the reaction SiH4* → SiH3* + H* on Ir(211) precovered with 14.6 F per nm², 1.09 nm² cell | harmonic transition-state theory on RPBE//rev-vdW-DF2 (remark: the layer rearranges into a lower form than its reference; it may split as it lands; the layer has a lower arrangement that the search missed; counts from the reactant's rearranged layer; the top may be too high, as its layer is in a higher form than the reactant's; the barrier may be too low, as DFT didn't follow the whole path; the reactant is unbound in this method, so this means little) | log10 k_fwd (s⁻¹) at 200 °C -3.8 | log10 k_fwd (s⁻¹) at 300 °C -0.9 | log10 k_fwd (s⁻¹) at 400 °C 1.1